Relaxed structures from a DFT study of interstitial Be at the threading mixed (a+c) dislocation in AlN (P63mc)

They can include metastable forms and reference structures, such as a clean host or a free molecule. Learned potentials proposed many of the starting structures, and made any amorphous part.

The defect in the dipole's cell (Al336BeN336, charge +2), relaxed in r2SCAN:
673
Lattice="18.421 -18.8895 1.8583 18.7425 18.8895 -2.6399 0 0 9.9566" pbc="T T T"
N 22.88 11.662 -1.535
N 16.608 11.876 -1.545
N 19.789 11.743 -1.446
Al 27.524 7.212 -1.3
Al 13.467 9.945 -1.251
N 21.558 14.391 -1.289
N 18.454 14.496 -1.287
Al 25.948 9.843 -1.217
Al 15.11 7.22 -1.051
Al 14.957 12.797 -1.108
Al 26.114 4.546 -0.974
Al 24.458 7.196 -1.035
Al 22.877 9.873 -0.985
Al 16.612 9.988 -1.012
Al 24.458 12.518 -0.999
N 20.398 17.139 -0.969
Al 31.015 2.027 -0.876
Al 18.253 7.247 -0.915
Al 21.374 7.215 -0.908
Al 19.771 9.924 -0.915
N 17.34 17.325 -0.938
Al 27.896 1.926 -0.785
Al 16.84 4.531 -0.822
Al 19.965 4.536 -0.778
Al 23.057 4.522 -0.824
Al 21.395 12.58 -0.829
Al 18.252 12.654 -0.839
Al 34.489 1.118 -0.688
Al 24.839 1.839 -0.662
Al 18.679 1.835 -0.588
Al 21.763 1.83 -0.604
Al 20.126 15.322 -0.58
Al 29.603 -0.654 -0.512
Al 17.254 15.583 -0.476
Al 26.619 -0.835 -0.41
Al 18.973 18.107 -0.247
Al 9.437 0.464 -0.074
Al 28.469 -3.506 -0.04
N 7.097 4.415 -0.021
N 31.969 4.745 -0.041
Al 6.55 0.783 0.058
Al 3.49 0.881 0.072
N 33.064 -4.123 0.189
Al 13.171 -3.671 0.264
N 8.836 7.09 0.267
Al 30.246 -6.169 0.365
Al 5.44 3.542 0.394
N 10.398 9.902 0.376
N 10.372 4.268 0.452
Al 8.625 3.433 0.591
N 29.107 4.596 0.573
N 11.967 7.116 0.599
N 27.484 7.221 0.582
N 8.713 -4.671 0.666
Al 7.199 6.204 0.685
N 25.912 9.867 0.669
N 13.513 9.967 0.667
N 7.17 -7.288 0.832
Al 11.764 -6.366 0.766
N 15.133 12.781 0.809
N 13.683 4.416 0.934
N 26.108 4.536 0.91
N 15.128 7.211 0.862
N 24.444 7.199 0.854
N 22.859 9.888 0.908
N 16.648 9.973 0.894
N 24.411 12.557 0.889
Al 10.269 -3.879 1.036
N 31.177 1.964 1.041
Al 10.366 6.117 1.003
N 18.27 7.235 0.99
N 21.378 7.211 0.989
N 19.775 9.928 0.985
Al 10.262 -9.02 1.061
N 32.771 -1.275 1.058
N 27.931 1.918 1.104
Al 30.677 3.824 1.122
N 16.861 4.51 1.087
N 19.986 4.521 1.124
N 23.07 4.508 1.07
Al 29.056 6.381 1.065
Al 11.936 8.968 1.116
Al 27.484 8.994 1.123
N 21.368 12.61 1.068
N 18.274 12.669 1.064
Al 8.74 -6.418 1.247
N 5.818 -4.579 1.182
N 34.433 1.254 1.234
N 24.873 1.817 1.236
Al 13.52 11.801 1.21
N 29.627 -0.588 1.346
N 12.5 1.612 1.319
N 15.607 1.772 1.303
N 18.704 1.814 1.315
N 21.793 1.811 1.297
N 20.028 15.347 1.315
N 16.973 15.44 1.317
Be 32.811 -2.934 1.396
Al 13.562 6.262 1.372
Al 26.009 6.33 1.387
Al 15.073 9.037 1.387
Al 24.416 8.978 1.41
N 7.79 -1.97 1.507
N 20.524 -0.895 1.526
N 23.609 -0.898 1.504
N 26.682 -0.856 1.488
Al 12.169 3.441 1.522
Al 27.679 3.72 1.489
Al 18.212 9.038 1.543
Al 16.671 11.767 1.503
N 4.727 -1.829 1.61
N 11.307 -1.335 1.637
N 14.344 -0.988 1.64
N 17.436 -0.905 1.569
Al 16.719 6.329 1.564
Al 19.843 6.327 1.623
Al 22.941 6.309 1.567
Al 21.331 9 1.553
Al 19.818 11.703 1.625
Al 22.907 11.653 1.551
Al 15.326 14.5 1.6
N 18.905 18.103 1.641
N 22.335 -14.377 1.726
Al 7.385 -3.751 1.747
N 22.337 -3.608 1.718
Al 34.356 -0.56 1.698
Al 15.329 3.592 1.697
Al 24.638 3.63 1.672
N 19.238 -14.303 1.782
N 19.239 -3.596 1.759
N 25.467 -3.598 1.754
N 9.41 0.493 1.787
Al 29.525 1.278 1.842
Al 18.458 3.628 1.762
Al 21.56 3.622 1.755
Al 18.485 14.402 1.836
Al 21.553 14.363 1.804
N 20.953 -11.665 1.901
N 24.085 -11.735 1.924
N 22.552 -9.01 1.932
N 20.938 -6.298 1.878
N 24.054 -6.32 1.882
N 16.168 -3.618 1.884
N 28.684 -3.494 1.883
N 6.556 0.823 1.947
Al 23.366 0.92 1.936
Al 26.459 0.979 1.878
Al 18.822 -17.939 1.957
N 16.234 -14.172 2.004
N 17.885 -11.588 2.046
N 19.446 -8.96 1.993
N 25.687 -9.036 2.016
N 17.844 -6.284 1.992
N 27.195 -6.278 2.003
Al 4.407 -3.639 1.986
Al 31.276 -0.821 1.965
Al 14.128 0.843 2.005
N 3.503 0.916 1.972
Al 17.198 0.912 1.984
Al 20.28 0.92 1.968
N 13.146 -3.751 2.13
Al 32.936 2.164 2.065
Al 20.396 17.098 2.116
Al 20.756 -15.277 2.244
N 16.359 -8.947 2.203
N 14.777 -6.324 2.235
Al 19.013 -1.784 2.208
Al 22.095 -1.791 2.171
Al 25.184 -1.772 2.168
Al 28.282 -1.66 2.16
Al 11.172 0.526 2.173
Al 17.354 17.211 2.161
N 30.391 -6.106 2.302
Al 15.942 -1.807 2.291
Al 9.479 -1.473 2.339
Al 6.351 -1.012 2.286
Al 3.269 -0.904 2.345
N 5.458 3.577 2.3
Al 17.72 -15.201 2.378
Al 22.488 -12.607 2.439
N 14.811 -11.564 2.396
Al 20.804 -4.49 2.374
Al 23.914 -4.501 2.368
Al 12.892 -1.959 2.409
Al 19.41 -12.544 2.509
Al 20.992 -9.881 2.534
Al 24.1 -9.931 2.54
N 13.274 -8.957 2.543
Al 19.407 -7.169 2.548
Al 22.496 -7.203 2.484
Al 25.623 -7.209 2.546
Al 17.735 -4.481 2.472
Al 27.091 -4.443 2.456
N 8.645 3.442 2.485
N 11.712 -6.337 2.644
Al 8.194 1.6 2.648
N 7.221 6.22 2.593
Al 27.236 -9.962 2.696
Al 17.926 -9.823 2.683
Al 16.349 -7.166 2.744
Al 28.773 -7.137 2.735
Al 14.714 -4.531 2.687
Al 2.038 1.84 2.685
Al 5.116 1.752 2.664
Al 16.399 -12.416 2.773
N 11.742 -11.581 2.822
N 10.139 -3.66 2.805
N 10.21 -8.995 2.942
Al 30.454 -4.277 2.864
N 30.556 3.773 2.917
N 10.419 6.118 2.924
Al 14.844 -14.701 2.983
Al 14.859 -9.799 2.985
N 32.293 -3.237 2.952
Al 7.105 4.374 3.042
N 28.995 6.348 2.951
N 11.97 8.95 3.032
N 27.435 8.968 3.01
Al 13.296 -7.185 3.078
N 8.685 -6.364 3.126
Al 11.7 -4.545 3.143
N 13.558 11.771 3.126
Al 13.315 -12.39 3.233
Al 32.032 4.745 3.16
N 13.592 6.245 3.283
N 25.958 6.298 3.277
Al 8.803 7.068 3.326
N 15.1 9.021 3.299
N 24.378 8.962 3.301
Al 11.792 -9.827 3.381
N 12.144 3.454 3.411
N 27.596 3.662 3.372
N 18.22 9.026 3.449
Al 10.356 9.862 3.433
N 16.707 11.74 3.42
N 22.886 11.662 3.443
Al 10.26 -7.241 3.513
Al 10.412 4.284 3.533
N 16.719 6.312 3.47
N 19.824 6.308 3.525
N 22.905 6.285 3.463
N 21.313 8.994 3.45
N 19.819 11.716 3.526
N 15.344 14.429 3.486
N 7.279 -3.663 3.614
N 34.328 -0.654 3.551
N 15.308 3.571 3.603
N 24.583 3.589 3.568
N 31.373 -0.439 3.705
N 29.435 1.179 3.716
N 18.429 3.602 3.667
N 21.519 3.59 3.655
Al 29.152 4.608 3.704
Al 11.947 7.107 3.658
Al 27.511 7.225 3.683
Al 13.492 9.914 3.73
N 18.463 14.437 3.719
N 21.546 14.391 3.697
Al 8.833 -4.624 3.785
N 23.323 0.88 3.837
N 26.409 0.927 3.779
Al 25.944 9.85 3.763
N 18.829 -17.864 3.865
Al 7.219 -7.266 3.928
N 4.326 -3.593 3.878
N 14.101 0.808 3.9
N 17.164 0.878 3.883
N 20.241 0.885 3.869
N 33.008 2.076 3.949
Al 15.115 7.203 3.929
Al 24.453 7.201 3.945
Al 15.137 12.608 3.931
N 11.151 0.556 4.048
Al 13.658 4.453 3.996
Al 26.103 4.56 4.008
Al 16.653 9.922 3.975
Al 22.878 9.874 3.993
Al 24.458 12.521 3.981
N 20.386 17.119 4.013
N 17.316 17.173 4.038
N 20.761 -15.242 4.145
N 18.974 -1.819 4.106
N 22.062 -1.826 4.072
N 25.166 -1.812 4.069
N 28.291 -1.728 4.058
Al 32.758 -1.516 4.058
Al 18.264 7.225 4.067
Al 21.376 7.209 4.071
Al 19.784 9.906 4.064
Al 18.287 12.604 4.144
N 15.901 -1.848 4.187
N 9.416 -1.365 4.238
N 6.286 -0.957 4.187
N 3.203 -0.863 4.242
Al 31.26 1.463 4.224
Al 27.88 1.981 4.23
Al 16.841 4.524 4.158
Al 19.968 4.53 4.202
Al 23.054 4.522 4.154
Al 21.399 12.577 4.15
N 17.689 -15.142 4.27
N 22.49 -12.585 4.34
Al 5.835 -4.6 4.28
N 20.772 -4.515 4.273
N 23.894 -4.524 4.271
N 12.873 -2.016 4.287
Al 24.839 1.842 4.316
Al 16.939 15.349 4.318
N 19.389 -12.525 4.403
N 20.976 -9.877 4.432
N 24.104 -9.928 4.445
N 19.374 -7.185 4.443
N 22.482 -7.213 4.386
N 17.69 -4.513 4.364
N 27.077 -4.478 4.362
Al 34.485 1.061 4.363
Al 12.502 1.678 4.39
Al 15.59 1.801 4.378
Al 18.68 1.832 4.391
Al 21.766 1.828 4.374
Al 20.069 15.304 4.401
N 25.628 -7.224 4.456
Al 29.652 -0.564 4.466
N 8.138 1.666 4.538
Al 17.363 -16.93 4.625
N 27.256 -9.976 4.609
N 17.888 -9.834 4.574
N 16.301 -7.186 4.632
N 28.791 -7.18 4.642
N 14.65 -4.571 4.57
Al 7.741 -2.04 4.609
Al 17.418 -0.879 4.646
Al 20.5 -0.876 4.602
Al 23.583 -0.877 4.579
Al 26.664 -0.823 4.553
N 5.07 1.797 4.562
N 1.991 1.869 4.583
N 14.719 -14.962 4.727
N 16.337 -12.457 4.659
Al 4.707 -1.862 4.691
Al 11.28 -1.211 4.732
Al 14.332 -0.944 4.717
Al 18.911 18.035 4.726
Al 22.364 -14.402 4.803
N 30.382 -4.335 4.777
Al 19.222 -3.576 4.838
Al 22.308 -3.591 4.79
Al 25.423 -3.58 4.81
Al 19.287 -14.326 4.867
N 14.815 -9.818 4.867
Al 28.589 -3.496 4.933
Al 9.44 0.463 4.902
Al 20.969 -11.674 4.983
Al 24.08 -11.748 4.994
Al 22.544 -9.007 5.008
N 13.236 -7.219 4.961
Al 20.926 -6.285 4.958
Al 24.028 -6.31 4.955
N 11.611 -4.626 5.011
Al 16.166 -3.589 4.97
Al 6.555 0.783 5.037
N 7.094 4.408 4.955
N 31.988 4.711 5.015
N 13.282 -12.43 5.107
Al 19.454 -8.956 5.079
Al 25.662 -9.044 5.082
Al 17.848 -6.266 5.077
Al 27.157 -6.284 5.07
Al 3.503 0.882 5.055
Al 33.477 3.698 5.091
Al 16.316 -14.218 5.209
Al 17.913 -11.602 5.153
Al 13.17 -3.671 5.243
N 8.825 7.069 5.241
N 11.746 -9.862 5.263
Al 16.385 -8.933 5.296
Al 14.797 -6.297 5.331
Al 30.317 -6.263 5.324
N 10.365 9.834 5.345
N 10.2 -7.275 5.393
Al 5.44 3.54 5.373
N 10.37 4.259 5.428
Al 14.86 -11.56 5.491
Al 13.315 -8.956 5.641
N 8.711 -4.664 5.646
Al 32.114 -3.668 5.633
Al 8.623 3.429 5.569
N 29.127 4.542 5.592
N 11.964 7.095 5.575
N 27.495 7.203 5.566
N 13.504 9.921 5.646
N 25.917 9.86 5.649
Al 11.762 -6.361 5.745
Al 7.191 6.193 5.663
N 7.168 -7.282 5.811
N 15.129 7.2 5.843
N 24.451 7.191 5.835
N 15.095 12.673 5.842
Al 11.799 -11.592 5.937
N 32.704 -1.765 5.886
N 13.683 4.41 5.914
N 26.122 4.514 5.896
N 22.861 9.886 5.887
N 16.65 9.956 5.889
N 24.411 12.555 5.869
Al 10.256 -9.01 6.042
Al 10.268 -3.87 6.02
N 31.156 1.819 6.037
Al 30.687 3.669 6.037
N 23.073 4.505 6.05
Al 10.361 6.105 5.981
Al 29.072 6.348 6.034
N 18.273 7.231 5.973
N 21.381 7.209 5.969
N 19.776 9.925 5.967
N 18.259 12.643 6.048
N 21.362 12.606 6.048
N 27.96 1.846 6.127
N 16.862 4.507 6.066
N 19.988 4.519 6.104
Al 11.921 8.938 6.094
Al 27.489 8.981 6.101
Al 8.738 -6.412 6.227
N 5.813 -4.575 6.162
N 34.448 1.023 6.239
N 24.875 1.808 6.215
Al 13.447 11.745 6.195
N 16.831 15.359 6.236
N 12.5 1.61 6.298
N 15.606 1.769 6.282
N 18.704 1.813 6.293
N 21.794 1.81 6.275
N 19.991 15.338 6.3
N 29.729 -0.802 6.353
Al 13.561 6.254 6.353
Al 26.018 6.315 6.365
Al 15.068 9.025 6.37
Al 24.419 8.974 6.389
Al 15.157 14.486 6.405
N 17.337 -16.937 6.518
N 7.786 -1.967 6.488
N 17.434 -0.906 6.547
N 20.521 -0.895 6.503
N 23.605 -0.901 6.479
N 26.681 -0.88 6.453
Al 12.168 3.438 6.501
Al 27.689 3.667 6.478
Al 16.719 6.325 6.544
Al 22.944 6.306 6.546
Al 18.211 9.036 6.527
Al 21.331 9 6.532
Al 22.904 11.653 6.53
Al 16.651 11.758 6.508
N 4.721 -1.829 6.591
N 11.304 -1.338 6.616
N 14.343 -0.99 6.619
Al 34.241 -0.819 6.617
Al 19.845 6.326 6.604
Al 19.809 11.705 6.608
N 18.853 18.075 6.62
N 22.334 -14.378 6.705
Al 7.379 -3.747 6.728
N 19.234 -3.597 6.736
N 22.323 -3.61 6.693
N 25.426 -3.609 6.717
Al 15.329 3.59 6.676
Al 18.459 3.627 6.741
Al 21.561 3.62 6.734
Al 24.64 3.622 6.651
Al 18.4 14.415 6.747
N 19.232 -14.308 6.759
N 28.54 -3.565 6.827
N 9.41 0.494 6.765
Al 29.576 1.061 6.782
Al 21.529 14.365 6.771
N 20.943 -11.67 6.881
N 24.079 -11.741 6.901
N 22.544 -9.015 6.91
N 20.93 -6.302 6.857
N 24.04 -6.326 6.86
N 16.166 -3.62 6.862
N 6.556 0.823 6.926
Al 20.279 0.919 6.947
Al 23.364 0.917 6.915
Al 26.452 0.951 6.855
Al 32.873 1.841 6.95
Al 18.85 -17.934 6.956
N 17.856 -11.614 7.039
N 25.675 -9.053 6.991
N 19.436 -8.97 6.974
N 17.841 -6.286 6.971
N 27.165 -6.313 6.982
Al 4.392 -3.638 6.967
Al 31.23 -1.665 7.009
Al 14.127 0.841 6.984
N 3.502 0.909 6.952
Al 17.197 0.911 6.963
N 33.441 3.631 7.032
N 16.202 -14.235 7.062
N 13.144 -3.754 7.109
Al 22.088 -1.793 7.148
Al 25.168 -1.783 7.141
Al 28.232 -1.722 7.145
Al 20.365 17.097 7.08
Al 17.275 17.15 7.093
Al 20.756 -15.276 7.225
N 16.355 -8.951 7.183
N 30.278 -6.351 7.212
N 14.776 -6.327 7.214
Al 19.01 -1.785 7.186
Al 11.171 0.525 7.152
Al 23.883 -4.507 7.345
Al 15.94 -1.809 7.27
Al 9.472 -1.463 7.317
Al 6.343 -1.011 7.265
Al 3.249 -0.911 7.323
N 5.457 3.575 7.279
Al 17.721 -15.225 7.377
Al 22.481 -12.61 7.418
N 14.803 -11.571 7.369
Al 20.794 -4.493 7.353
Al 26.98 -4.481 7.433
N 31.746 -3.739 7.447
Al 12.89 -1.962 7.388
Al 19.396 -12.552 7.491
Al 20.984 -9.887 7.514
Al 24.089 -9.941 7.519
N 13.276 -8.963 7.523
Al 19.399 -7.176 7.528
Al 22.484 -7.21 7.464
Al 25.596 -7.232 7.524
Al 17.732 -4.483 7.451
N 8.643 3.441 7.463
N 11.713 -6.342 7.623
Al 30.012 -4.561 7.573
Al 8.193 1.6 7.627
Al 5.112 1.75 7.643
N 7.218 6.217 7.572
Al 27.213 -9.996 7.677
Al 17.912 -9.843 7.664
Al 16.346 -7.171 7.724
Al 28.704 -7.244 7.729
Al 14.713 -4.534 7.665
Al 2.026 1.821 7.66
Al 16.348 -12.487 7.761
N 11.762 -11.605 7.814
N 10.139 -3.666 7.79
N 10.216 -9.005 7.923
N 10.417 6.117 7.903
N 29.018 6.315 7.918
Al 14.857 -9.815 7.963
N 30.591 3.614 7.958
Al 7.104 4.373 8.022
N 11.957 8.948 8.011
N 27.443 8.955 7.987
Al 13.297 -7.191 8.056
N 8.686 -6.369 8.105
Al 11.7 -4.551 8.123
Al 32.1 4.649 8.05
N 13.456 11.799 8.109
Al 13.341 -12.449 8.218
N 13.59 6.25 8.262
N 25.97 6.286 8.254
Al 8.802 7.067 8.308
N 15.079 9.049 8.279
N 24.379 8.958 8.279
Al 11.799 -9.846 8.358
N 12.144 3.455 8.391
N 27.616 3.624 8.352
N 16.714 6.322 8.448
N 22.905 6.286 8.442
N 21.303 9.004 8.43
N 18.192 9.066 8.431
Al 10.349 9.867 8.421
Al 10.261 -7.249 8.49
N 34.302 -0.698 8.502
N 24.588 3.585 8.545
Al 10.413 4.286 8.514
N 19.817 6.32 8.504
N 7.276 -3.665 8.594
N 15.308 3.574 8.582
N 18.427 3.606 8.645
N 21.519 3.593 8.634
Al 11.945 7.112 8.638
N 29.493 1.041 8.662
N 32.665 1.283 8.709
Al 29.157 4.594 8.667
Al 8.829 -4.628 8.762
N 31.159 -1.518 8.84
N 20.238 0.887 8.847
N 23.319 0.88 8.815
N 26.402 0.905 8.754
N 18.832 -17.922 8.854
Al 7.219 -7.27 8.906
N 4.314 -3.595 8.858
N 14.101 0.808 8.878
N 17.163 0.879 8.861
N 22.048 -1.827 9.049
N 25.129 -1.821 9.044
N 28.191 -1.758 9.042
N 11.15 0.557 9.027
Al 13.659 4.457 8.974
N 20.758 -15.256 9.125
N 18.969 -1.82 9.084
N 15.899 -1.849 9.166
N 9.412 -1.363 9.214
N 6.279 -0.958 9.166
N 3.185 -0.867 9.221
N 17.699 -15.211 9.254
N 22.486 -12.591 9.318
Al 5.827 -4.599 9.257
N 17.686 -4.516 9.344
N 20.761 -4.519 9.252
N 23.864 -4.531 9.251
N 26.98 -4.497 9.346
Al 31.472 -3.339 9.267
N 12.871 -2.017 9.266
Al 32.644 -0.577 9.272
N 19.383 -12.545 9.383
N 20.971 -9.885 9.411
N 24.097 -9.934 9.424
N 19.368 -7.192 9.422
N 22.472 -7.22 9.365
N 25.607 -7.239 9.435
Al 12.502 1.679 9.369
Al 15.59 1.803 9.356
N 14.649 -4.574 9.549
N 30.023 -4.437 9.482
N 8.134 1.667 9.517
N 5.062 1.796 9.541
Al 17.335 -17.015 9.569
N 16.316 -12.509 9.638
N 27.247 -9.984 9.593
N 17.88 -9.853 9.553
N 16.298 -7.195 9.612
N 28.753 -7.198 9.648
Al 7.737 -2.039 9.585
Al 17.415 -0.879 9.625
Al 20.493 -0.875 9.581
Al 23.564 -0.877 9.56
N 1.973 1.863 9.559
Al 4.696 -1.861 9.665
Al 11.277 -1.211 9.709
Al 14.331 -0.943 9.695
Al 22.359 -14.408 9.781
Al 19.274 -14.35 9.845
N 14.813 -9.842 9.849
Al 19.217 -3.577 9.817
Al 22.292 -3.592 9.772
Al 25.378 -3.582 9.804
N 13.238 -7.227 9.94
Al 20.919 -6.29 9.936
Al 24.016 -6.314 9.934
Al 16.164 -3.59 9.948
Al 24.077 -11.752 9.973
Al 20.962 -11.682 9.96
Al 22.538 -9.012 9.987
N 11.616 -4.633 9.99
Al 16.246 -14.315 10.07
N 13.298 -12.496 10.094
Al 17.895 -11.632 10.114
Al 19.447 -8.966 10.055
Al 25.655 -9.05 10.064
Al 17.845 -6.27 10.055
Al 27.125 -6.29 10.052
N 11.755 -9.882 10.24
Al 16.382 -8.945 10.272
Al 14.796 -6.3 10.309
N 10.204 -7.284 10.37
Al 14.862 -11.59 10.466
Al 13.318 -8.966 10.617
Al 11.814 -11.616 10.902
N 17.315 -16.913 11.47
